Simulation summary

When a C atom (in CH3; bonded to 3 H, and to Si of the surface) of reacted AlMe2Cl (split into CH3AlCl (on O) and CH3 (on Si)) on amorphous SiO2 with 4.1 F per nm² (coverage 0.69 per nm²) is calculated with r2SCAN ΔSCF on r2SCAN+rVV10 geometries (remark: not checked against measurements; one small patch, and a learned potential made the glass; the surface is metastable, as it has a lower form; other products may be lower), the shift in C 1s binding energy from that of C bonded to 3 H and Al in gas-phase dimethylaluminum chloride (DMAC) is 0.62 eV, the initial-state part of the C 1s shift (relative to C bonded to 3 H and Al in gaseous AlMe2Cl) is 1.08 eV and the final-state (screening) part of the C 1s shift (relative to C bonded to 3 H and Al in gaseous AlMe2Cl) is -0.46 eV.